Calculated properties

a mean-field microkinetic model on RPBE//rev-vdW-DF2 (worse than guessing on published processes) gives thermal atomic layer deposition of Rh on Rh(111) using Rh(CH$_{2}$CHCH$_{2}$)$_{3}$, O$_{2}$ and NH$_{3}$, pulsed in that order (doses: 10 Pa for 2 s then 100 Pa for 10 s then 100 Pa for 10 s, with 5 s purges) (remark: this model missed its lab check; the model has no sink for the precursor's carbon, so any that stays limits growth; no growth of Rh, with solid RhO2 favoured; that may be false, as this functional puts deposition too far uphill) a net growth per cycle of rhodium at a deposition temperature of 100 °C of 0.00 atoms/nm², a net growth per cycle of rhodium at a deposition temperature of 200 °C of 0.00 atoms/nm² and a net growth per cycle of rhodium at a deposition temperature of 300 °C of 0.00 atoms/nm².